Formula & Space group & Functional & Result \\
\hline
hexagonal MgHgV$_{3}$O$_{8}$ (magnesium mercury vanadium oxide) & P6$_{3}$mc, no. 186 & r2SCAN & maximum local spin moment 1.020 μB \\
Ba2SnRuO6 & P4/mmm & SevenNet-l3i5 (machine-learned potential) & cell volume per atom 14.1 A^3/atom \\